{"compound": "non-crystalline HfO2 with 6.7 surface OH groups per square nanometer", "system": "reaction [C3H7O]* + Hf(NMe2)4 → NMe2* + [C3H7O]Hf(NMe2)3 (Hf(NMe2)4 = tetrakis(dimethylamido)hafnium) at a full inhibitor layer of isopropanol (bound by iPrOH + OH* → C3H7O* + H2O; 5.0 per nm²), less one molecule per cell,, 1.19 nm² cell, gas at 10 Pa", "method": "transition-state theory on rev-vdW-DF2//r²SCAN+rVV10", "remark": "not checked against measurements; an unconfirmed saddle; one patch of a glass that a learned potential made; with estimated vibrations", "log10 of the net rate per site in s⁻¹ at 150 °C, ignoring competing reactions": -38.6, "log10 of the net rate per site in s⁻¹ at 250 °C, ignoring competing reactions": -32.7, "log10 of the net rate per site in s⁻¹ at 350 °C, ignoring competing reactions": -28.7}